Computed values

According to GGA-PBEsol, Na$_{2}$TlInI$_{4}$ (P2/m) (remark: doubtful) has an electron effective mass of 0.31 m_e.
According to r²SCAN, Na$_{2}$HgBrCl$_{3}$ (Amm2) has an electron effective mass of 0.47 m_e.
According to r2SCAN+D4, CsMgAuSeS (C2/m) has an electron effective mass of 0.44 m_e.
At the GGA-PBEsol level, NaLiBe$_{2}$Sb$_{2}$ (P-3m1) shows an electron effective mass of 0.35 m_e.
According to vdW-DF2, ScBr$_{2}$Cl (C2/m) (remark: doubtful) has an electron effective mass of 1.93 m_e.
At the GGA-PBEsol level, KNaAsH (P3m1) shows an electron effective mass of 0.20 m_e.
According to GGA-PBEsol, Al$_{2}$SSe$_{2}$ (Cm) has an electron effective mass of 0.38 m_e.
According to GGA-PBEsol, AgRhS$_{2}$ (R-3m) has an electron effective mass of 0.27 m_e.
At the r²SCAN level, Sr$_{4}$Mg$_{4}$SiGe$_{3}$ (Pm) (remark: doubtful: the gap is so narrow that the bands may be inverted) shows an electron effective mass of 0.30 m_e.
At the HSE06+D3(BJ) level, Ga2Se3S2 (Cm) shows an electron effective mass of 0.22 m_e.
At the HSEsol level, Mg$_{4}$STe$_{3}$ (R3m) shows an electron effective mass of 0.24 m_e.
At the GGA-PBEsol level, ZnSc$_{2}$SnN$_{4}$ (I-4) shows an electron effective mass of 0.51 m_e.